Computed values

PET-OMat-S (machine-learned potential) run on Hf5ZrRuS (space group P1) finished: formation energy = -0.41 eV per atom
DFT-PBEsol run on hexagonal InTa₄C₃ (space group P6₃/mmc), Pb replacing In (Pb_In), Pb doping level: 16.7% finished: density of states within about 0.4 eV of the Fermi level = 0.294 states/eV per atom
DFT-r2SCAN run on trigonal Ni₃PtRu₃Ge₄ (space group P3m1), neutral vacant Ge site (Va_Ge) (8-fold site), 33 atoms/cell finished: density of states within about 0.4 eV of the Fermi level = 0.734 states/eV per atom
DD-PBE0 run on monoclinic GaIn₃Sc₂N₆ (space group C2/m), neutral antisite In on the Sc sublattice (In_Sc), 36 atoms/cell (remark: doubtful: the cells may differ in a second way, such as a distortion that only some of them made, so their differences needn't come from the stated change) finished: calculated widest gap near the Fermi level = 1.294 eV, calculated gap between filled and empty levels = 1.294 eV
PBEsol+DMFT run on cubic InZnRhZr (space group F4̄3m), (110) face, d_slab = 4.6 Å finished: largest lasting moment of a d shell in the paramagnet = 0.059 μB, largest instantaneous moment of a d shell = 1.200 μB, mass enhancement of the quasiparticles = 1.029
MACE-MPA-0 (machine-learned potential) run on HfS₂Cl₂, I replacing Cl (I_Cl) in a sheet, substituted fraction x = 1/12 finished: substitution energy = 1.12 eV
DFT-r2SCAN run on monoclinic ordered Zr₀.₆₂₅Ti₀.₃₇₅Se (space group Cm) finished: mean distance from Ti to its 8 nearest neighbours = 2.807 Å, mean distance from Zr to its 8 nearest neighbours = 2.836 Å
DFT-PBEsol run on triclinic Ag₃CuGe₂S₆ (space group P1) finished: volume = 20.6 Å³ per atom